Calculated properties

RPBE on rescaled r²SCAN geometries gives one N atom captured by the Ru monovacancy in RuTi [No. 221] (N coordinated by 1 Ru and 4 Ti) (remark: not checked against measurements) a binding energy of interstitial N to the vacancy (positive if they attract, without zero-point energy) of 1.59 eV and a binding energy of interstitial N to the vacancy (positive if they attract, with zero-point energy from r2SCAN) of 1.58 eV.